Simulation summary

HSE12s run on NiAg₂Cu₂Ir₂ (P1, No. 1), P1 order with 46% unlike pairs (remark: doubtful: it includes the strain energy of another functional's geometry) finished: energy measured from that of the Cm ordering with an unlike-pair fraction of 82% = -142.9 meV per atom